Computed values

Within PET-OMAD-S (machine-learned potential), O2 Te1 Y2 in I4/mmm (biaxially strained by +0.8% in the (110) plane) is found to have an energy difference ΔE with respect to the unstrained lattice of 1.331 meV/atom and a half-trace of the in-plane stress tensor (compression negative) of 1.349 GPa.
Within DFT-r2SCAN, ordered ZnS0.25Se0.25Te0.5 in P3m1 (remark: without LO-TO splitting) is found to have a maximum zone-center phonon frequency (no LO-TO splitting) of 306 1/cm.
Ca2ZnCd3Ga2Al2 in C2 was studied in DFT-PBEsol (remark: without LO-TO splitting), where its maximum zone-center phonon frequency (no LO-TO splitting) equals 266 1/cm.
Within PET-MAD-S 1.6 (machine-learned potential), Cd1 Cl3 Cs2 I1 in I4mm is found to have a formation energy of -1.84 eV atom⁻¹.
Ag1 Rb1 S1 in P-6m2 was studied in DFT-PBEsol, where its bulk modulus B equals 37 GPa.
Mg1 Pb2 S1 Se2 in P3m1 was studied in B3LYP (remark: doubtful: this method may have relaxed the cell to another structure than the given one), where its volume equals 27.5 A^3/atom.
B2 FeSi (biaxially strained by +1% in the (110) plane) was studied in DFT (LDA) (remark: doubtful: the average over energy may be far from the value at the Fermi level itself, and can even change the other way), where its DOS near EF (about ±0.2 eV) equals 0.368 states/eV per atom.
Within DFT-PBEsol, O6 Pb1 Sn1 Sr2 in P21/c (pressurized to 4 GPa) (remark: without LO-TO splitting) is found to have a maximum zone-center phonon frequency (no LO-TO splitting) of 671 1/cm.
Within DFT-HSE06, Ag1 Cd1 Cu1 in I4mm is found to have a volume of 16.7 A^3/atom.
ordered CoSn1.5Ge0.5 in Pn-3m was studied in DFT-PBEsol, where its DOS near EF (about ±0.4 eV) equals 0.637 states/eV per atom, its highest phonon frequency at q = 0 for the cell used in the calculation equals 230.6 1/cm and its ΔE_mix vs. Fm-3m CoSn2 and Fm-3m CoGe2 equals 47.27 meV/atom.
ordered ZrSi0.25Ge0.75Te0.5Se0.5 in Fmm2 was studied in DFT-PBEsol, where its polycrystalline shear wave velocity equals 3.011 km/s and its θD^el equals 366.4 K.
CdHgZn2Te3Se in Cm was studied in PBE0, where its volume equals 30.4 A^3/atom.
O4 Sb1 Sc1 in Cmmm was studied in DFT-r2SCAN, where its a equals 6.611 angstrom, its unit cell dimension b equals 6.887 angstrom, its unit-cell parameter c equals 3.138 angstrom, its mass per unit volume equals 5.362 g/cc and its avg. NN distance rNN equals 1.996 angstrom.
Within SevenNet-l3i5 (machine-learned potential), Ag2 Sb1 in Fm-3m is found to have a volume of 23.9 A^3/atom.
Mg1 Pd2 Pt1 in P4/mmm (biaxially strained by -2% in the (001) plane) was studied in DFT-r2SCAN (remark: doubtful), where its energy difference ΔE with respect to the unstrained lattice equals 4.961 meV/atom.
Within DFT (LDA), Ba1 Si1 Sr1 in Pnma is found to have a theoretical bandgap energy of 0.00 eV.
Hf2 Mn1 Ru1 in Fm-3m (at the lattice parameters of Ta2MnRu) was studied in PET-OMat-S (machine-learned potential) (remark: without LO-TO splitting), where its maximum zone-center phonon frequency (no LO-TO splitting) equals 232 1/cm.
ordered Mg0.75Cd0.25Te0.25S0.75 in R3m (-1% [11-20] uniaxial strain) was studied in DFT-PBEsol, where its lowest zone-center optical phonon frequency (negative if imaginary) equals 59.23 1/cm, its orientationally averaged electronic relative permittivity εr,∞ equals 5.113 and its long-wavelength refractive index n∞ averaged over polarisation directions equals 2.261.
Within PET-OMAD-S (machine-learned potential), Ag6 Au1 Cu2 Sn3 in C2/m (remark: doubtful: the cell and its end members may not have kept one structure) is found to have a ΔE_mix vs. P4/mmm AuAg2Sn and P4/mmm CuAg2Sn of 5.067 meV/atom.
Within revTPSS, InAlPSb in Pm is found to have a volume of 27.2 A^3/atom.
Within rVV10, rock-salt LaO in Fm-3m is found to have a volume of 17.6 A^3/atom.
Au1 Cu2 in Cmcm was studied in DFT (LDA), where its formation energy equals -0.03 eV atom⁻¹.
Within r²SCAN+rVV10, Pb2ZnO2I2 in C2/m is found to have a lowest zone-center optical phonon frequency (negative if imaginary) of 52.19 1/cm.
Li3 P1 Se4 in I-42m was studied in DFT-PBEsol, where its electron effective mass equals 1.07 m₀.
Al2 Ni1 Sr1 Zn1 in I4mm was studied in DFT-HSE06, where its bulk modulus B equals 63 GPa.
Cs1 Mn1 O4 Rb2 in I-4 (at the lattice parameters of CsRb2ReO4) was studied in DFT-r2SCAN, where its maximum local spin moment equals 1.563 Bohr magnetons.
Within DFT-r2SCAN, Lu1 N1 Sc2 in R-3m is found to have a theoretical bandgap energy of 0.00 eV.
Within HSE06+BSE, GaAlN2 in C2/m is found to have a n at 589 nm including e–h interaction of 2.359.
Within DFT-PBEsol, ordered SnS0.4Se0.4Te0.2 in R3m (biaxially strained by +2.4% in the (10-10) plane) is found to have a lowest zone-center optical phonon frequency (negative if imaginary) of -47.15 1/cm.
Within CHGNet 0.3.0 (machine-learned potential), Pb1 S1 Se1 Sn1 in R3m (-0.8% [1-100] uniaxial strain) is found to have an energy difference ΔE with respect to the unstrained lattice of 0.059 meV/atom and a stress along the uniaxial loading direction (positive for tension) of -0.078 GPa.
Within optB86b-vdW, thortveitite-type In2Si2O7 (-0.8% [010] uniaxial strain) is found to have a theoretical bandgap energy of 2.86 eV.
Within mBEEF, ordered BaGa0.5Al0.5 in R3m (+4.5% (0001) biaxial strain, out-of-plane dimension fixed) is found to have a DOS near EF (about ±0.2 eV) of 0.526 states/eV per atom, an average band velocity magnitude at EF of 2.526 10⁵ m/s and a half-trace of the in-plane stress tensor (compression negative) of 2.520 GPa.